First-principles data

CB electrons in tin(II) chloride phosphate (space group Ama2) was studied in r²SCAN + SOC, where its thermopower S with 1e+18 carriers/cm³ at 600 K equals -620 μV/K, its thermopower S with 1e+19 carriers/cm³ at 600 K equals -422 μV/K, its thermopower S with 1e+20 carriers/cm³ at 600 K equals -233 μV/K and its thermopower S with 1e+21 carriers/cm³ at 600 K equals -84 μV/K.
SrDy2O4 (space group Pnma) (600 K) was studied in r²SCAN, where its κ_L along a equals 1.7 W/(m K), its phonon thermal conductivity along b equals 3.6 W/(m K) and its phonon thermal conductivity parallel to c equals 1.7 W/(m K).
Within r²SCAN + SOC, electrons in arsenopyrite-type RuSbTe (space group P21/c) (remark: The undoped crystal's own electrons and holes change the coefficient by 10 μV/K or more up to 10¹⁸ per cm³ at 600 K and up to 10¹⁹ at 900 K, and the second set's often at heavier doping and lower temperature too. Those values, of which some even have their sign reversed, hang on the gap, and on giving electrons and holes the same relaxation time. r2SCAN usually makes a gap too narrow. HSE06 gives these bands a gap of 1.05 eV) is found to have a thermopower S with 1e+18 carriers/cm³ at 900 K of 50 μV/K, a thermopower S with 1e+19 carriers/cm³ at 900 K of -276 μV/K, a thermopower S with 1e+20 carriers/cm³ at 900 K of -398 μV/K and a thermopower S with 1e+21 carriers/cm³ at 900 K of -212 μV/K.
Al5As3Se3 (space group Pmm2) was studied in r²SCAN, where its specific heat capacity at constant volume c_V (T = 298 K) equals 0.408 J/(g K).
Within r²SCAN + SOC, p-type conduction in YAl7N8 (space group Cm) (remark: The holes are so heavy that they may hop rather than move in bands, which the calculation assumes) is found to have a thermopower S with 1e+18 carriers/cm³ at 600 K of 800 μV/K, a thermopower S with 1e+19 carriers/cm³ at 600 K of 602 μV/K, a thermopower S with 1e+20 carriers/cm³ at 600 K of 403 μV/K and a thermopower S with 1e+21 carriers/cm³ at 600 K of 205 μV/K.
K2FeF5 (space group Pnma) was studied in r²SCAN+U, where its mean K on-site force constant equals 40 N/m, its mean Fe on-site force constant equals 358 N/m and its mean F on-site force constant equals 102 N/m.
CB electrons in Sr3Sn2O7 (space group I4/mmm) was studied in HSE06 + SOC, where its peak thermoelectric power factor per relaxation time at 300 K equals 2.5 ×10¹⁰ W/(m K² s), its peak thermoelectric power factor per relaxation time at 600 K equals 6.8 ×10¹⁰ W/(m K² s) and its peak thermoelectric power factor per relaxation time at 900 K equals 12 ×10¹⁰ W/(m K² s).
Within HSE06 + SOC, p-type conduction in Ba2ZnF6 (space group Cmce) (remark: The holes are so heavy that they may hop rather than move in bands, which the calculation assumes) is found to have a peak thermoelectric power factor per relaxation time at 300 K of 18 ×10¹⁰ W/(m K² s), a peak thermoelectric power factor per relaxation time at 600 K of 26 ×10¹⁰ W/(m K² s) and a peak thermoelectric power factor per relaxation time at 900 K of 29 ×10¹⁰ W/(m K² s).
Within HSE06 + SOC, holes in Ba2BiNbO6 (space group R-3) is found to have a thermopower S with 1e+18 carriers/cm³ at 300 K of 485 μV/K, a thermopower S with 1e+19 carriers/cm³ at 300 K of 294 μV/K, a thermopower S with 1e+20 carriers/cm³ at 300 K of 128 μV/K and a thermopower S with 1e+21 carriers/cm³ at 300 K of 40 μV/K.
Within r²SCAN, Mg2ZnTeO6 (space group R3) is found to have a second-order elastic constant C15 of 6.5 GPa.
Within HSE06 + SOC, p-type conduction in Ag2TeF6 (space group P42/mnm) is found to have a peak thermoelectric power factor per relaxation time at 300 K of 14 ×10¹⁰ W/(m K² s), a peak thermoelectric power factor per relaxation time at 600 K of 26 ×10¹⁰ W/(m K² s) and a peak thermoelectric power factor per relaxation time at 900 K of 37 ×10¹⁰ W/(m K² s).
InPSeS3 (space group P1) was studied in r²SCAN+rVV10 and r²SCAN, where its k²_max (thickness-shear mode) equals 2.9 %, its maximum e_31,f of a clamped film equals 0.31 C/m2 and its highest piezoelectric harvester figure of merit equals 1.0 GPa.
Na2Mg2FeH8 (space group Pbam) was studied in r²SCAN, where its Na-projected mean phonon frequency equals 159 1/cm, its Mg-projected mean phonon frequency equals 255 1/cm, its Fe-projected mean phonon frequency equals 265 1/cm and its H-projected mean phonon frequency equals 1056 1/cm.
C12H18Mn3N4O18 (space group P-1) was studied in r²SCAN+U+rVV10 and HSE06, where its ε(0) equals 5.
Pb5Ti5O14 (space group P1) was studied in r²SCAN+U, where its polar double-well depth (upper bound) equals 19.3 meV/atom and its energy difference ΔE (non-polar reference minus polar structure) equals 19.3 meV/atom.
Within r²SCAN, Sc6IrO12 (space group R-3) is found to have a mean Sc on-site force constant of 234 N/m, a mean Ir on-site force constant of 733 N/m and a mean O on-site force constant of 208 N/m.